calcium copper oxide CaCu2O2 [I41/amd, No. 141], [110] axis strained uniaxially by +1.6% by r²SCAN -> computed smallest direct gap 1.716 eV
SiGe2N4 [P21/m, No. 11], pressurized to 4 GPa by HSE06@PBE -> computed smallest direct gap 4.708 eV
hafnium tetrachloride [P2/c, No. 13] by HSE06@PBE -> computed smallest direct gap 5.490 eV
HfSeTe, nanosheet, ε_biax = +2.4% in plane by PBE -> computed smallest direct gap 0.840 eV
CdS [P63mc] by HSE06@PBE -> computed smallest direct gap 2.081 eV; vs lab value: CdS (zincblende, F-43m): band gap = 2.4 eV (300 K, direct)
yttrium lutetium gallium oxide YLuGa2O6 [I-42m, No. 121], pressurized to 10 GPa by HSE06@PBE -> computed smallest direct gap 5.584 eV
wurtzite zinc selenide [P63mc, No. 186] by PBE0@PBE -> computed smallest direct gap 3.123 eV; vs lab value: band gap = 2.8 eV (wurtzite)
C3Si2 [R3m, No. 160] by PBE -> computed smallest direct gap 1.900 eV
SnSi5Ge6 [Pmm2, No. 25] by HSE06 (remark: doubtful: the step to a band edge, which was taken from another method's bands, may not hold here) -> computed smallest direct gap 0.798 eV
HfSnS2Se2 [P3m1, No. 156] by vdW-DF2 -> computed smallest direct gap 1.016 eV
Ga4Te2SeS [P3m1, No. 156] by optB86b-vdW -> computed smallest direct gap 0.294 eV
hexagonal GST-147 [P-3m1, No. 164], +2.25% [11-20]/[0001] shear strain by HSE06@PBE (remark: doubtful: the step to a band edge, which was taken from another method's bands, may not hold here) -> computed smallest direct gap 0.239 eV
NaLaHf2O6 [Amm2], at 6 GPa by SCAN -> computed smallest direct gap 4.433 eV
orthorhombic barium metaplumbate, [100] axis strained uniaxially by -1.5% by HSE06@PBE -> computed smallest direct gap 0.502 eV
Ga2Al2SbPAs2 [Aem2, No. 39] by HSE06 -> computed smallest direct gap 1.561 eV
scandium lutetium aluminum oxide ScLuAl2O6 [I-42m, No. 121] by PBE -> computed smallest direct gap 3.155 eV
HfTiN2Cl2, nanosheet, at the lattice parameters of HfZrN2Cl2 by PBEsol -> computed smallest direct gap 1.720 eV
hexagonal lithium phosphide [P63/mmc, No. 194], +3% biaxial strain in (0001), no Poisson relaxation by PBEsol -> computed smallest direct gap 2.053 eV
stannous fluoride [P42/mnm, No. 136] by HSE06@PBE -> computed smallest direct gap 3.662 eV
PbTiO2S [Amm2, No. 38] by r²SCAN -> computed smallest direct gap 1.712 eV
monoclinic InGaO3 [C2/m] by LDA -> computed smallest direct gap 1.526 eV; vs lab value: band gap = 3.3 eV (β-Ga2O3 type, approximate)
SnGe4SiN8 [C2/m, No. 12] by PBEsol -> computed smallest direct gap 1.195 eV
indium gallium nitride In2GaN3 [P3m1, No. 156] by HSE06 -> computed smallest direct gap 0.664 eV
zirconium dibromide, nanosheet by HSE06@PBE -> computed smallest direct gap 1.163 eV
Mg3ZnS3Se [Pmm2, No. 25], (001) in-plane biaxial strain of -1% by HSE06@PBE -> computed smallest direct gap 3.635 eV
Sn2GeSiO8 [P2/m, No. 10], (001) in-plane biaxial strain of -3% by GW (G0W0@PBE) -> computed smallest direct gap 3.879 eV
ScAlN2 [P-4m2] by GW (G0W0@PBE) -> computed smallest direct gap 4.093 eV
theta-alumina [C2/m, No. 12], (001) in-plane biaxial strain of -2% by HSE06@PBE -> computed smallest direct gap 6.870 eV; vs lab value: unstrained Al2O3 (α, R-3c): band gap = 8.8 eV (direct)
indium gallium arsenide InGa6As7 [R3m, No. 160], (11-20) in-plane biaxial strain of -1.6% by PBEsol (remark: doubtful: the gap is so narrow that the bands may be crossed or inverted) -> computed smallest direct gap 0.090 eV
monoclinic NaOH [P21/m], -1.5% uniaxial strain along [010] by HSE06 -> computed smallest direct gap 4.780 eV
barium calcium titanium oxide BaCaTi2O6 [Fm-3m, No. 225], at the lattice parameters of BaSrTi2O6 by PBEsol -> computed smallest direct gap 1.826 eV
cubic perovskite CsCdF3 [Pm-3m], +2% biaxial strain in the (001) plane, other dimensions held by GLLB-SC -> computed smallest direct gap 7.294 eV